Calculated properties

orthorhombic CaAuIn in Pnma, no. 62 | r²SCAN | DOS at the Fermi level (SOC included): 0.40 per eV per atom
tetragonal Pt9In2Al in P4/mmm, no. 123 | r²SCAN | DOS at the Fermi level (SOC included): 0.66 per eV per atom